DFT results

dried amorphous SiO2, with strained, exposed Si and 1.4 free OH per nm², reaction O-H* + Hf(NMe2)4 → O-Hf(NMe2)3* + HNMe2 (Hf(NMe2)4 = tetrakis(dimethylamido)hafnium) at a full inhibitor layer of aniline (bound by aniline → C6H6N* + H*; 1.4 per nm²), 1.45 nm² cell, gas at 10 Pa
functional: transition-state theory on rev-vdW-DF2//r2SCAN+rVV10
remark: not checked against measurements; from a constrained structure, not a true saddle; one patch of a glass that a learned potential made; the slab has a lower form; with estimated vibrations
log10(net TOF / s⁻¹) at 150 °C, without competing reactions: 4.1
log10(net TOF / s⁻¹) at 250 °C, without competing reactions: 3.0
log10(net TOF / s⁻¹) at 350 °C, without competing reactions: 1.7

amorphous HfO₂ with 6.7×10¹⁴ OH/cm², reaction Hf(NMe2)4 → HfC8H24N4(H)* (in which the surface's O-H bond parts, with what it took from the surface in brackets; Hf(NMe2)4 = tetrakis(dimethylamido)hafnium) at a full inhibitor layer of butanoic acid (bound by nPrCOOH + OH* → C4H7O2* + H2O; 5.0 per nm²), 1.19 nm² cell, gas at 10 Pa
functional: transition-state theory on HSE06-D3(BJ)//r2SCAN+rVV10
remark: not checked against measurements; a higher saddle may lie on the way; a product has no bond to the surface, and might desorb; a surface atom is drawn up, over an unknown barrier; an unconfirmed saddle; one patch of a glass that a learned potential made; the product can fall back, so it assumes a further step that takes 1 s; with estimated vibrations
log10(net TOF / s⁻¹) at 150 °C, without competing reactions: -54.2
log10(net TOF / s⁻¹) at 250 °C, without competing reactions: -47.8
log10(net TOF / s⁻¹) at 350 °C, without competing reactions: -43.5